## bond-breaking step that turns adsorbed Al(C2H5)F2 into adsorbed Al(C2H5)F plus fluorine adatom on Al/Ni-terminated NiAl(110)
RPBE//rev-vdW-DF2 results
remark: this method puts whole depositions too far uphill
energy of reaction with all species adsorbed separately: 0.62 eV

## decomposition SiCl3I* → SiCl3* + I* over MnP-structured RhSi (011), Si termination, axes b < a < c
r2SCAN+rVV10//rev-vdW-DF2 results
remark: the same calculation in rev-vdW-DF2 missed its lab check; only an estimate, as no saddle converged
barrier height from the adsorbed reactant to the transition state: 0.38 eV
saddle-point energy with respect to the gaseous reactant: -0.33 eV

## O at an interstitial site in a-InGaZnO4, peroxide site, bond lengths at q = 0: O–In 2.16 and 2.40 Å on one end, O–Ga 1.86 Å and O–In 2.24 Å on the other, E_F = E_C, μ_O = ½E(O2)
HSE06 (relaxed in HSE06) results
remark: a learned potential made the glass; not checked against measurements, and a related check on crystals missed; one site in one model
defect formation energy E^f[X^q] for q = 0: 1.04 eV
defect formation energy E^f[X^q] for q = -1: 0.00 eV
defect formation energy E^f[X^q] for q = -2: -1.58 eV

## aqueous [Co(OH)3(H2O)3] complex, six-coordinate octahedral, total spin 0
ωB97M-V/SMD//B3LYP-D4 with 12 explicit outer waters results
average total IAO charge on the outer-sphere water molecules: -0.14 e

## a-In–Ga–Zn–O with cation ratio In:Ga:Zn = 1:3:2, O atom (bonded to 3 Ga and 1 Zn; to 2 Ga and 1 Zn without the defect; 2.76 Å from the defect) at interstitial H (charge -1; as H on metal; nearest metals Zn at 1.7 Å, Zn at 1.7 Å, Zn at 2.4 Å, Zn at 3.1 Å and In at 3.1 Å)
LAK on r2SCAN geometries results
remark: such values missed their lab check; a learned potential made the glass; usually not the lowest form at this charge
¹⁷O NMR quadrupolar coupling parameter C_Q: 2.84 MHz

## TiN(001)/a-HfO2/TiN(001) stack with 5.2 extra O atoms per nm², N atom (bonded to 6 Ti at 2.11 to 2.14 Å; 3.5 Å from the defect's centre; 4.3 Å into the electrode from the electrode's outer plane) at interstitial H (3.2 Å into the electrode from the electrode's outer plane) in a stack
PBEsol ΔSCF on r2SCAN geometries results
remark: atoms' shifts narrowly missed their lab check; one small model of the interface; the stack has a lower, rebuilt form
N 1s binding energy shift with respect to the same atom without the defect: -0.05 eV
initial-state contribution to the N 1s core-level shift relative to the same atom without the defect: -0.03 eV
core-hole screening contribution to the N 1s shift with respect to the same atom in the absence of the defect: -0.02 eV

## vanadium on Hf's site in free-standing monolayer 1T-HfSe2
HSE06 hybrid DFT results
remark: depends on the cell's size; a hybrid suits the metal reservoir poorly; a lower bound, as the guest's own compounds aren't counted; not checked against measurements
formation energy of the neutral defect under Hf-rich conditions, with μ_V referenced to bcc V: 2.18 eV
formation energy of the neutral defect under Se-rich conditions, with μ_V referenced to bcc V: -2.47 eV

## gaseous FeOCl2, name: dichlorooxoiron
ωB97M-V//ωB97X-D3(BJ) results
electronic energy of the triplet state with respect to the quintet state: 0.19 eV

## the reaction CH3C* + O* → CH2C* + OH* on Co(0001)
r2SCAN+rVV10//rev-vdW-DF2 results
remark: not checked against measurements
energy of reaction with all species adsorbed separately: 0.16 eV

## fluorinated (0001)-oriented alpha-phase Al2O3, fluorine areal density 15.3×10¹⁴ cm⁻², ligand transfer F* + HBr → Br* + HF, which hands Br to a top Al atom (originally bonded to 3 O and 3 F), lateral cell area of 1.37 nm²
ωB97M-V//r2SCAN+rVV10 results
remark: not checked against measurements
adsorption energy of the unreacted molecule (negative = exothermic): -0.15 eV
reaction energy at infinite separation of both reactants and products: 1.33 eV
energy change from the separated reactants to the products as adsorbed, desorption not included: 1.22 eV
E_des of the gaseous product: 0.12 eV

## homogeneous gas reaction OsO4 + HCl → OsO3(OH)Cl (addition route)
transition-state theory with Eckart tunneling on PW6B95-D3(BJ)//ωB97X-D3(BJ) results
remark: not checked against measurements; may be far slower at low pressure
log10 of the bimolecular rate constant in cm³/(molecule·s) at 100 °C (high-pressure limit): -25.1
log10 of the bimolecular rate constant in cm³/(molecule·s) at 200 °C (high-pressure limit): -22.4
log10 of the bimolecular rate constant in cm³/(molecule·s) at 300 °C (high-pressure limit): -20.7
log10 of the bimolecular rate constant in cm³/(molecule·s) at 400 °C (high-pressure limit): -19.4

## Si(111), with one H on each top Si atom, etch step (*Si)GeHCl2 + HCl(g) → *SiH + GeHCl3(g) (HCl breaking the last Ge-Si back bond), 1.15 nm² cell
r2SCAN+rVV10 results
remark: its k-points omit Γ, so the gap may be too wide
vacuum-referenced highest occupied eigenvalue of the slab prior to the step: -5.54 eV
vacuum-referenced lowest unoccupied eigenvalue of the slab prior to the step: -4.11 eV
highest occupied eigenvalue of the reacted slab, referenced to the vacuum level, with no gas-phase products present: -5.05 eV